Computed values

Within r2SCAN, corrected for spin-orbit coupling, cubic HgTe in F-43m, cubic is found to have a formation energy from the elements of -0.22 eV per atom. Experiment gives it a formation enthalpy of -33.9 kJ/mol, or -0.176 eV/atom (298 K).
Within SCAN, In(OH)₃ in R-3, rhombohedral is found to have a cell volume per atom of 9.0 Å^3/atom.
Within BEEF-vdW, 413 MAX phase AlTi₄N₃ (remark: without LO-TO splitting) is found to have a highest Γ-point phonon frequency of 591 cm⁻¹. Experimentally, it has a highest zone-centre phonon of 596 cm⁻¹ (highest Raman-active mode, E1g, Raman spectroscopy).
Within revPBE+D3, alpha-BiNbO₄ is found to have a high-frequency relative permittivity of 6.07.